Compound & Symmetry & Case & Theory & Result \\
\hline
thallium manganese chloride & No. 62 & - & r2SCAN+U+rVV10 & calculated lowest direct bandgap 3.48 eV; calculated band gap with SOC 2.91 eV \\
RuCoKCl$_6$ & No. 5 & - & r2SCAN+U+rVV10 & electron effective mass along the a axis 14 mₑ \\
InRh$_2$Y$_2$ & No. 15 & - & r²SCAN & imaginary dielectric function ε$_2$ (interband only) at 3 eV 13; imaginary dielectric function ε$_2$ (interband only) at 5 eV 6.5 \\
PuCaNaCl$_6$ & No. 163 & - & r2SCAN+rVV10 & net spin moment 0.56 μB/atom \\
InRu$_3$Ta$_2$ & No. 123 & - & r²SCAN & NN Ta–Ru separation 2.68 Å; NN Ru–In separation 2.83 Å \\
Ir$_2$RhNi & No. 119 & - & r²SCAN & imaginary dielectric function ε$_2$ (interband only) at 3 eV 17; imaginary dielectric function ε$_2$ (interband only) at 5 eV 5.4 \\
Al$_5$Ga$_4$Zn$_2$ & No. 2 & - & r²SCAN & bandwidth of hyperbolic dispersion 0.00 eV; ⟨ε$_2$^inter⟩ (800–2500 nm) 117 \\
RbGeON & No. 29 & - & r²SCAN & V$_{zz}$(N) -7.49 ×10²¹ V/m²; (V$_{xx}$ − V$_{yy}$)/V$_{zz}$ at the N site 0.08; N NQCC (absolute value) 3.70 MHz; highest zero-field quadrupole resonance frequency of the N nuclei 2.85 MHz \\
EuYCuSeS2 & Cmcm & 151Eu Mössbauer spectrum & r²SCAN & isomer shift (IS) at the Eu site relative to EuF$_3$ -12.7 mm/s; nuclear quadrupole coupling constant of europium -8.55 mm/s; V$_{zz}$(Eu) -6.80 ×10²¹ V/m²; (V$_{xx}$ − V$_{yy}$)/V$_{zz}$ at the Eu site 0.69 \\
Zn$_3$Pd$_{12}$Co & No. 123 & - & r²SCAN & spontaneous magnetization 0.17 T; spin polarization P at the Fermi energy -22 % \\
MnMgNa$_2$F$_6$ & No. 14 & - & r2SCAN+U & net spin moment 0.50 μB/atom \\
Th5Sb4As & R-3m & - & r2SCAN+rVV10 & real relative permittivity (n² − k²) at 633 nm 5.7; imaginary part of the relative permittivity at 633 nm 4.7 \\
Ca2LaMg3 & P4/mmm & - & r²SCAN & net spin moment 0.00 μB/atom \\
LaAsP & No. 14 & - & r²SCAN & mean atomic volume 24.2 Å3/atom \\
Ni$_2$Ca$_2$O$_5$ & No. 55 & - & r2SCAN+U & bulk elastic modulus 123 GPa \\
Li4Tl3Pb & I4/mmm & - & r²SCAN & Fermi-level density of states 0.30 per eV per atom \\
SnAl$_4$Zn$_3$Sr$_2$ & No. 115 & - & r²SCAN & 400–700 nm absorption cross section per volume of a sphere in water in the small-particle limit 10 μm²/μm³; 700–1350 nm absorption cross section per volume of a sphere in water in the small-particle limit 5.5 μm²/μm³ \\
IrYAs & No. 189 & - & r²SCAN & R at λ = 450 nm 41 %; R at λ = 550 nm 45 %; R at λ = 633 nm 49 %; R at λ = 650 nm 49 % \\
thallium dilead pentabromide & No. 140 & - & r2SCAN+rVV10 & calculated lowest direct bandgap 3.36 eV; calculated band gap with SOC 2.67 eV \\
Mg$_{23}$Y$_6$Sb & No. 225 & - & r²SCAN & λ$_{dip}$ (reflectance) 700 nm; reflectivity at the dip wavelength 62 % \\
SrYNiO4 & I4mm & - & r2SCAN+U & real relative permittivity (n² − k²) at 633 nm 3.0; imaginary part of the relative permittivity at 633 nm 2.0 \\
La2IrGe2 & C2/m & - & r²SCAN & formation energy per atom -0.93 eV per atom \\
Ag$_2$Pd$_5$Ta & No. 139 & - & r²SCAN & real relative permittivity (n² − k²) at 633 nm 6.1; imaginary part of the relative permittivity at 633 nm 37 \\
Na3BaSr2Sb3 & Amm2 & - & r2SCAN+rVV10 & electron DOS effective mass 0.54 mₑ; N$_C$ (300 K) 1e+19 per cm³; energy separation to the next conduction band 0.33 eV; hole effective mass 0.50 mₑ; DOS effective mass m*$_{DOS}$ (holes) 0.66 mₑ; N$_v$ at 300 K 1.3e+19 per cm³ \\
BiCdSrBaAs & No. 36 & - & r2SCAN+rVV10 & G 21.3 GPa; E 53.7 GPa; transverse contraction ratio 0.26; ρ 6.17 g/cm³; bulk modulus (K) 36.3 GPa; elastic anisotropy index Aᵁ 0.60 \\
InCoTlF$_6$ & No. 12 & - & r2SCAN+U & NN Co–F separation 1.97 Å; NN In–F separation 2.07 Å; NN Tl–F separation 2.51 Å \\
ordered Y$_2$Se$_{2.5}$S$_{0.5}$ & No. 12 & - & r2SCAN+rVV10 shifted to the HSE06 gap & calculated E$_{onset}$ − E$_g$ 1.98 eV; optical absorption edge at 10 μm⁻¹ (direct transitions only) 3.17 eV; optical absorption coefficient for vertical transitions at a wavelength of 589 nm 0.19 per μm; theoretical maximum power conversion efficiency of a 0.5 μm thick solar cell from direct absorption 3.6 % \\
Al$_2$VNb & No. 139 & - & r²SCAN & V NQCC (absolute value) 4.99 MHz; highest zero-field quadrupole resonance frequency of the V nuclei 1.07 MHz; V$_{zz}$(Al) -2.47 ×10²¹ V/m²; (V$_{xx}$ − V$_{yy}$)/V$_{zz}$ at the Al site 0.01; Al NQCC (absolute value) 8.76 MHz; highest zero-field quadrupole resonance frequency of the Al nuclei 2.63 MHz \\
MnRbP & No. 129 & - & r2SCAN+rVV10 & average Rb Bader charge 0.71 e; average Mn Bader charge 0.86 e; average P Bader charge -1.57 e \\
Np$_2$CuLi$_3$S$_6$ & No. 12 & - & r²SCAN & mean atomic volume 19.4 Å3/atom \\
Zr4Rh3Au & Imm2 & - & r²SCAN & mean atomic volume 18.7 Å3/atom \\
CsTlH$_2$F$_4$ & No. 97 & - & HSE06 & calculated lowest direct bandgap 7.00 eV; calculated band gap with SOC 5.97 eV; calculated direct gap E$_g$,dir with spin-orbit coupling included 6.34 eV \\